{"formula": "ZnSe (F-43m) with P on 6.25% of the Se sites (1.4×10²¹ cm⁻³)", "case": "periodic array of neutral dopants, at the undoped r2SCAN lattice, no spin-orbit coupling", "xc": "LAK on r2SCAN geometries", "remark": "the same calculation in HSE06 missed its lab check", "theoretical doping-induced change in the separation of the host-like conduction and valence band edges [eV]": -0.053}
{"formula": "MoS2 (2H polytype, P63/mmc) containing 3.7×10²⁰ Ti atoms per cm³ on 2% of its Mo lattice sites", "case": "bulk layered material, ordered neutral dopants, lattice constants fixed at pristine r2SCAN+rVV10 values, SOC neglected", "xc": "TASK on r2SCAN+rVV10 geometries", "remark": "not checked against measurements; the band edge that is followed isn't the host's outermost in this method; its carriers just fill a band of the ordered array, and might be free in a random alloy", "theoretical doping-induced change in the separation of the host-like conduction and valence band edges [eV]": -0.087}
{"formula": "Ge (Fd-3m) with Cd on 3.12% of the Ge sites (1.4×10²¹ cm⁻³)", "case": "periodic array of neutral dopants, at the undoped r2SCAN lattice, no spin-orbit coupling, conduction band edge taken at L", "xc": "LAK on r2SCAN geometries", "remark": "the same calculation in HSE06 missed its lab check", "theoretical doping-induced change in the separation of the host-like conduction and valence band edges [eV]": -0.331}
{"formula": "c-BN:S (F-43m) with S_N on 1.56% of N sites, 1.3×10²¹ cm⁻³", "case": "neutral dopants in a periodic supercell, undoped r2SCAN lattice parameters, without SOC", "xc": "r²SCAN", "remark": "the same calculation in HSE06 missed its lab check", "theoretical doping-induced change in the separation of the host-like conduction and valence band edges [eV]": -0.144}
{"formula": "F-43m GaAs containing 3.4×10²⁰ cm⁻³ of Sb_As defects (1.56% of As sites)", "case": "neutral dopants in a periodic supercell, undoped r2SCAN lattice parameters, without SOC", "xc": "TASK on r2SCAN geometries", "remark": "the same calculation in HSE06 missed its lab check", "theoretical doping-induced change in the separation of the host-like conduction and valence band edges [eV]": -0.013}
{"formula": "Si (Fd-3m) with O on 3.12% of the Si sites (1.5×10²¹ cm⁻³)", "case": "periodic array of neutral dopants, at the undoped r2SCAN lattice, site symmetry mm2, no spin-orbit coupling", "xc": "TASK on r2SCAN geometries", "remark": "not checked against measurements; the host is distorted throughout the cell; other states lie between the host-like edges", "theoretical doping-induced change in the separation of the host-like conduction and valence band edges [eV]": 0.186}
{"formula": "In2O3:P (Ia-3, [P] = 9.5×10²⁰ cm⁻³, 3.12% of In sites)", "case": "neutral dopant in a periodic supercell, site coordinated by 6 O, undoped r2SCAN lattice parameters, site symmetry 2, without SOC", "xc": "HSE06 on r2SCAN geometries", "remark": "this method missed its lab check", "theoretical doping-induced change in the separation of the host-like conduction and valence band edges [eV]": -0.254}
{"formula": "α-Ga2O3 (R-3c) doped with Cl on 2.08% of the O sites (1.3×10²¹ cm⁻³)", "case": "neutral dopants in a periodic supercell, undoped r2SCAN lattice parameters, without SOC", "xc": "TASK on r2SCAN geometries", "remark": "the same calculation in HSE06 missed its lab check", "theoretical doping-induced change in the separation of the host-like conduction and valence band edges [eV]": 0.003}
{"formula": "wurtzite CdSe (P6₃mc) in which I replaces 6.25% of the Se atoms, a dopant density of 1.1×10²¹ cm⁻³", "case": "ordered doping with neutral centers, lattice parameters constrained to undoped r2SCAN+rVV10 values, excluding spin-orbit coupling", "xc": "TASK on r2SCAN geometries", "remark": "the same calculation in HSE06 missed its lab check", "theoretical doping-induced change in the separation of the host-like conduction and valence band edges [eV]": -0.072}
{"formula": "F-43m AlAs containing 3.4×10²⁰ cm⁻³ of Sn_Al defects (1.56% of Al sites)", "case": "neutral dopants in a periodic supercell, undoped r2SCAN lattice parameters, without SOC", "xc": "TASK on r2SCAN geometries", "remark": "the same calculation in HSE06 missed its lab check; dopant states pin the Fermi level, so the carrier count is an estimate", "theoretical doping-induced change in the separation of the host-like conduction and valence band edges [eV]": -0.016}
{"formula": "WSe2 (2H polytype, P63/mmc) containing 5.0×10²⁰ Cl atoms per cm³ on 1.56% of its Se lattice sites", "case": "bulk layered material, ordered neutral dopants, lattice constants fixed at pristine r2SCAN+rVV10 values, SOC neglected", "xc": "LAK on r2SCAN+rVV10 geometries", "remark": "the same calculation in HSE06 missed its lab check", "theoretical doping-induced change in the separation of the host-like conduction and valence band edges [eV]": -0.034}
{"formula": "MoTe2 (2H polytype, P63/mmc) containing 5.4×10²⁰ S atoms per cm³ on 2.08% of its Te lattice sites", "case": "bulk layered material, ordered neutral dopants, lattice constants fixed at pristine r2SCAN+rVV10 values, SOC neglected", "xc": "HSE06 on r2SCAN+rVV10 geometries", "remark": "this method missed its lab check", "theoretical doping-induced change in the separation of the host-like conduction and valence band edges [eV]": -0.004}
{"formula": "F-43m GaAs containing 3.4×10²⁰ cm⁻³ of Al_Ga defects (1.56% of Ga sites)", "case": "neutral dopants in a periodic supercell, undoped r2SCAN lattice parameters, without SOC", "xc": "TASK on r2SCAN geometries", "remark": "the same calculation in HSE06 missed its lab check", "theoretical doping-induced change in the separation of the host-like conduction and valence band edges [eV]": 0.025}
{"formula": "GaP (F-43m) with S on 6.25% of the P sites (1.5×10²¹ cm⁻³)", "case": "periodic array of neutral dopants, at the undoped r2SCAN lattice, no spin-orbit coupling", "xc": "TASK on r2SCAN geometries", "remark": "the same calculation in HSE06 missed its lab check", "theoretical doping-induced change in the separation of the host-like conduction and valence band edges [eV]": 0.019}
{"formula": "F-43m BAs containing 5.7×10²⁰ cm⁻³ of Se_As defects (1.56% of As sites)", "case": "neutral dopants in a periodic supercell, undoped r2SCAN lattice parameters, without SOC", "xc": "TASK on r2SCAN geometries", "remark": "the same calculation in HSE06 missed its lab check", "theoretical doping-induced change in the separation of the host-like conduction and valence band edges [eV]": -0.028}
{"formula": "hexagonal InN (P63mc) with Si substituting for 6.25% of the In atoms (2.0×10²¹ cm⁻³)", "case": "neutral dopants in a periodic supercell, undoped r2SCAN lattice parameters, without SOC", "xc": "TASK on r2SCAN geometries", "remark": "the same calculation in HSE06 missed its lab check", "theoretical doping-induced change in the separation of the host-like conduction and valence band edges [eV]": -0.151}
{"formula": "F-43m BP containing 6.7×10²⁰ cm⁻³ of Be_B defects (1.56% of B sites)", "case": "neutral dopants in a periodic supercell, undoped r2SCAN lattice parameters, without SOC", "xc": "TASK on r2SCAN geometries", "remark": "the same calculation in HSE06 missed its lab check", "theoretical doping-induced change in the separation of the host-like conduction and valence band edges [eV]": -0.060}
{"formula": "arsenic-doped diamond (Fd-3m, 3.12% of C sites substituted, 5.5×10²¹ cm⁻³)", "case": "neutral dopants in a periodic supercell, undoped r2SCAN lattice parameters, without SOC", "xc": "TASK on r2SCAN geometries", "remark": "the same calculation in HSE06 missed its lab check", "theoretical doping-induced change in the separation of the host-like conduction and valence band edges [eV]": -0.349}
{"formula": "MoS2 (2H polytype, P63/mmc) containing 5.8×10²⁰ P atoms per cm³ on 1.56% of its S lattice sites", "case": "bulk layered material, ordered neutral dopants, lattice constants fixed at pristine r2SCAN+rVV10 values, SOC neglected", "xc": "HSE06 on r2SCAN+rVV10 geometries", "remark": "this method missed its lab check", "theoretical doping-induced change in the separation of the host-like conduction and valence band edges [eV]": -0.109}
{"formula": "R3m-phase InGaZnO4 doped on the O site at Br/(Br + O) = 2.78 at.% (1.4×10²¹ Br atoms/cm³)", "case": "Ga/Zn layer-ordered crystal, charge-neutral dopants repeated periodically, Ga_1Zn_3-coordinated Cs site, cell at the pristine-host r2SCAN lattice, spin-orbit omitted", "xc": "r²SCAN", "remark": "the same calculation in HSE06 missed its lab check", "theoretical doping-induced change in the separation of the host-like conduction and valence band edges [eV]": 0.147}
{"formula": "carbon-doped GaAlAs2 (P-4m2) with [C_Al] = 1.4×10²¹ cm⁻³ (12.5% of that sublattice)", "case": "ordered alloy, periodic dopants in charge state q = 0, undoped lattice parameters from r2SCAN, w/o SOC", "xc": "r²SCAN", "remark": "not checked against measurements", "theoretical doping-induced change in the separation of the host-like conduction and valence band edges [eV]": -0.108}
{"formula": "WSe2 (2H polytype, P63/mmc) containing 6.7×10²⁰ Ru atoms per cm³ on 4.17% of its W lattice sites", "case": "bulk vdW solid, neutral dopant array, undoped-host lattice parameters from r2SCAN+rVV10, site point group mm2, SOC off", "xc": "TASK on r2SCAN+rVV10 geometries", "remark": "not checked against measurements; another form is close in energy, and other methods may prefer it; other states lie between the host-like edges", "theoretical doping-induced change in the separation of the host-like conduction and valence band edges [eV]": 0.111}
{"formula": "InP (F-43m) with Tl on 1.56% of the In sites (3.1×10²⁰ cm⁻³)", "case": "periodic array of neutral dopants, at the undoped r2SCAN+rVV10 lattice, no spin-orbit coupling", "xc": "r²SCAN", "remark": "the same calculation in HSE06 missed its lab check", "theoretical doping-induced change in the separation of the host-like conduction and valence band edges [eV]": -0.032}
{"formula": "F-43m GaAs containing 6.9×10²⁰ cm⁻³ of Hf_Ga defects (3.12% of Ga sites)", "case": "neutral dopants in a periodic supercell, undoped r2SCAN lattice parameters, without SOC", "xc": "TASK on r2SCAN geometries", "remark": "the same calculation in HSE06 missed its lab check", "theoretical doping-induced change in the separation of the host-like conduction and valence band edges [eV]": 0.129}